Calculated properties

Crystal	Space group	Theory	Lowest optical phonon frequency at Γ (imaginary shown as negative) [cm-1]
YIn	Cmcm	PET-OMat-S (machine-learned potential)	57.67
GaAl2PBi2	Imm2	PET-MAD-S 1.6 (machine-learned potential)	46.74